DFT results

We ran DFT-PBEsol on orthorhombic Cs2PdClBr3 (Amm2) and found that its direction-averaged hole mass m_h (harmonic mean) is 3.320 m₀, its Voigt–Reuss–Hill shear modulus is 5.97 GPa, its E_VRH is 14.95 GPa, its VRH Poisson's ratio is 0.252 and its polycrystalline P-wave velocity is 2.150 km/s.